Crystal; Space group; System; Theory; Substitution energy [eV]
Fe3Co3PdNi9; Pm; Au substituting for Co (next to 1 Co, 2 Fe, 7 Ni and 2 Pd), 1 in 6; r²SCAN; 0.5